Compound  Space group  Method  Density [g/cm³]  Energy relative to competing phases [meV/atom]  Cohesive energy E_c [eV atom⁻¹]  Density of states at the Fermi level [per eV per atom]
Ti6MnCu4Cd2  I4/mmm, tetragonal  r²SCAN  6.93  7  3.90  0.49